Calculations on the (110) CoPd3Ni3 surface (space group Imm2) (film thickness 10.6 Å) with GGA-PBEsol yield a work function of 5.2 eV.

With rVV10, we obtain for Co substituting for In in β-InSe (space group P63/mmc) (1 in 16) a net spin moment of the cell of 2 μB and a largest spin moment on one atom of 1.839 μB.

Calculations on Co8Al7W (space group Fd-3m) (dopants far apart) with EAM (force field) yield an interaction energy of the pair (negative for attraction) of 0.034 eV.

With LDA, we obtain for TeS (space group C2) (remark: doubtful: it relaxed to a cell whose proportions differ from the given one's by over 8%) a bulk modulus of 34 GPa.

With HSE06, we obtain for the point defect Vac_Ti (q = 0) in Zr2TiC3 (space group I4/mmm) (30-atom supercell) a density of states within about 0.4 eV of the Fermi level of 0.235 states/eV per atom.

Calculations on a nanosheet of MnCr2O8 (space group P-3) (2-layer) with HSE06 yield a computed band gap of 2.9 eV.

Calculations on the (100) LuZnSn2 surface (space group P4/nmm) (film thickness 4.3 Å) with r²SCAN yield a mean distance to the nearest neighbour of 2.799 Å, a distance between the film's outermost nuclei of 3.169 Å and a shortest distance between two atoms of 2.663 Å.

With PET-OMAD-S (machine-learned potential), we obtain for the (11-20) In2O3 surface (space group R-3) (film thickness 11.1 Å) a surface energy of 1.2 J/m².

With r²SCAN, we obtain for a film with its surfaces parallel to the (010) planes of ScHfAu4 (film thickness ca. 9 Å, Miller indices {100} in the underlying tetragonal lattice, Hg substitution at the outermost Au positions) a density of states within about 0.2 eV of the Fermi level of 0.504 states/eV per atom.

With PBEsol+SOC, we obtain for the (101) surface of PrZnSbO (space group P4/nmm) (3.7 Å film) a net moment of 0.5 μB per atom.

Calculations on the (101) Rh4Pt5Zn surface (space group P4/mmm) (film thickness 8.1 Å) with r²SCAN yield a work function of 4.9 eV.

Calculations on the point defect Vac_Nb (q = 0) in Cs2NbBr2I4 (space group I4/mmm) (36-atom supercell, referenced to the pure elements) with HSE06 (remark: doubtful: it includes the strain energy of another functional's geometry) yield a defect formation energy of 4.5 eV.